Calculated properties

Ta4Re3 in I4/mmm
functional: PET-OMat-S (machine-learned potential)
remark: without LO-TO splitting
highest Γ-point phonon frequency: 209 1/cm

Cr3Ti4 in I4/mmm
functional: PET-OMat-S (machine-learned potential)
remark: without LO-TO splitting
highest Γ-point phonon frequency: 310 1/cm

Ca6MoW3O18 in R3
functional: MACE-MPA-0 (machine-learned potential)
remark: without LO-TO splitting
highest Γ-point phonon frequency: 787 1/cm

BaRhSO6 in P312
functional: MACE-MPA-0 (machine-learned potential)
remark: without LO-TO splitting
highest Γ-point phonon frequency: 672 1/cm

TaCu2Al5 in I4/mmm
functional: HSE06
remark: without LO-TO splitting
highest Γ-point phonon frequency: 354 1/cm

Hf5NbAl2C4 in P3m1
functional: PET-OMAD-S (machine-learned potential)
remark: without LO-TO splitting
highest Γ-point phonon frequency: 622 1/cm

C5H5NO3S in P21/c, at 4 GPa
functional: PET-OMat-S+D3(BJ) (machine-learned potential)
remark: without LO-TO splitting
highest Γ-point phonon frequency: 3250 1/cm

C22H18O2 in P-1, 0.5 GPa
functional: r²SCAN+D3(BJ)
remark: without LO-TO splitting
highest Γ-point phonon frequency: 3230 1/cm

RuIr4Ni in Amm2
functional: SevenNet-l3i5 (machine-learned potential)
remark: without LO-TO splitting
highest Γ-point phonon frequency: 204 1/cm

AuScSe2 in P3m1
functional: PET-OMAD-S+D3(BJ) (machine-learned potential)
remark: without LO-TO splitting
highest Γ-point phonon frequency: 256 1/cm

ScZnGa in P-62m
functional: PET-OMat-S (machine-learned potential)
remark: without LO-TO splitting
highest Γ-point phonon frequency: 236 1/cm

VFe2Pd6 in Fmmm
functional: PBEsol
remark: doubtful; without LO-TO splitting
highest Γ-point phonon frequency: 269 1/cm

Ba4Pt in Pm-3m
functional: HISS
remark: without LO-TO splitting
highest Γ-point phonon frequency: 88 1/cm

CTe2 in P42/mnm, 2 GPa
functional: rVV10
remark: without LO-TO splitting
highest Γ-point phonon frequency: 1047 1/cm

Ir2Ga5 in C2/c
functional: PBEsol
remark: without LO-TO splitting
highest Γ-point phonon frequency: 288 1/cm

RbLiSe in P4/nmm, +2.4% strain applied along the [100] axis
functional: rev-vdW-DF2
remark: without LO-TO splitting
highest Γ-point phonon frequency: 361 1/cm

Ga7P2As3Sb2 in R3m
functional: PET-MAD-S 1.6+D3(BJ) (machine-learned potential)
remark: without LO-TO splitting
highest Γ-point phonon frequency: 367 1/cm

Ge6S2SeTe3 in C2/m
functional: PET-OMat-S (machine-learned potential)
remark: without LO-TO splitting
highest Γ-point phonon frequency: 170 1/cm

NbSBr2 in C2
functional: MACE-MPA-0+D3(BJ) (machine-learned potential)
remark: without LO-TO splitting
highest Γ-point phonon frequency: 372 1/cm

CoRh3Sb4S4 in R3
functional: PET-OMat-S (machine-learned potential)
remark: without LO-TO splitting
highest Γ-point phonon frequency: 338 1/cm

KBiSe2 in P4/mbm
functional: PBEsol
remark: without LO-TO splitting
highest Γ-point phonon frequency: 156 1/cm

In2Al4PSb5 in P3m1
functional: PET-MAD-S 1.6 (machine-learned potential)
remark: without LO-TO splitting
highest Γ-point phonon frequency: 355 1/cm

Ta2NbVC3 in Cm
functional: PET-OMat-S (machine-learned potential)
remark: without LO-TO splitting
highest Γ-point phonon frequency: 724 1/cm

NiAgPd2Au2 in P3m1
functional: MACE-MPA-0 (machine-learned potential)
remark: without LO-TO splitting
highest Γ-point phonon frequency: 179 1/cm

TiZnMg2 in P4/mmm
functional: PBEsol
remark: without LO-TO splitting
highest Γ-point phonon frequency: 334 1/cm

ordered SrZr0.5Ti0.5O3 in C2/m
functional: SevenNet-0 (machine-learned potential)
remark: without LO-TO splitting
highest Γ-point phonon frequency: 778 1/cm

Sc6AgTeSe in P-62m
functional: MACE-MPA-0 (machine-learned potential)
remark: without LO-TO splitting
highest Γ-point phonon frequency: 227 1/cm

AgCu4S4 in P-3m1
functional: PET-OMat-S (machine-learned potential)
remark: without LO-TO splitting
highest Γ-point phonon frequency: 428 1/cm

ordered Sc0.25In0.25Al0.5N in P3m1, -1% strain applied along the [0001] axis
functional: PBEsol
remark: without LO-TO splitting
highest Γ-point phonon frequency: 787 1/cm

La3Co2NiSn3 in P-62m
functional: PBEsol
remark: without LO-TO splitting
highest Γ-point phonon frequency: 194 1/cm

HfPd2Al in P63/mmc
functional: PET-OMAD-S (machine-learned potential)
remark: without LO-TO splitting
highest Γ-point phonon frequency: 319 1/cm

NaTlHg2Sb2 in P-3m1
functional: MACE-MPA-0+D3(BJ) (machine-learned potential)
remark: without LO-TO splitting
highest Γ-point phonon frequency: 159 1/cm